DFT results

| Compound | Space group | Case | Theory | Remark | E_vac − E_CBM [eV] |
|---|---|---|---|---|---|
| O4PbSn3 | Pmm2 | 2D slab, 2 layers | PBE+D3(BJ) | doubtful | 3.79 |